{"compound": "IrPtAl2 intermetallic", "space_group": "P4/mmm, tetragonal", "system": "neutral Ir_Al, 32-atom cell", "method": "DFT (PBE)", "mean radial displacement of the defect's first coordination shell (positive outward) [Å]": 0.007, "largest host-atom relaxation distance [Å]": 0.182}
{"compound": "HfTiS2Se2", "space_group": "Cm, monoclinic", "system": "2D sheet, 1 layer", "method": "PBE+D3(BJ)", "calculated energy gap [eV]": 0.0}
{"compound": "InGaSe2", "space_group": "R3m", "system": "sheet, 4 layers", "method": "PBE0@PBE", "calculated direct band gap [eV]": 1.875}
{"compound": "(11-20) HgZnSeTe surface", "space_group": "P3m1, trigonal", "system": "4.3 Å film", "method": "DFT (PBEsol)", "EA [eV]": 3.6}
{"compound": "TaNbN2", "space_group": "Imm2", "system": "(100) surface, 7.3 Å film", "method": "r2SCAN meta-GGA", "work function Φ [eV]": 4.4}
{"compound": "(100) Ge3Si surface", "space_group": "P-4m2, tetragonal", "system": "9.9 Å film, hydrogen-capped", "method": "HSE03", "calculated energy gap [eV]": 1.5}
{"compound": "tungsten tin selenide WSnSe4", "space_group": "Imma, orthorhombic", "method": "LAK", "electronic density of states near the Fermi level (within about 0.4 eV) [states/eV per atom]": 0.409}
{"compound": "CdGePAs", "space_group": "R3m, rhombohedral", "method": "DFT (PBE)", "remark": "doubtful: it includes the strain energy of another functional's geometry", "ΔH_f [eV per atom]": 0.0}